crystal & space group & system & method & computed energy gap [eV] \\
\hline
Ba$_{4}$Mg$_{3}$Cd & P4/mmm & - & rMS-RPBEl & 0.0 \\
FeNb$_{2}$S$_{6}$ & Cm & +1.6% uniaxial strain along [010], other dimensions held & r2SCAN+D3(BJ) & 1.2 \\
VPt$_{4}$Si$_{5}$ & P3m1 & +0.8% biaxial strain in the (0001) plane & PBEsol & 0.0 \\
MgSc$_{2}$SiSe$_{6}$ & R$\bar{3}$ & - & evGW0@r2SCAN & 1.8 \\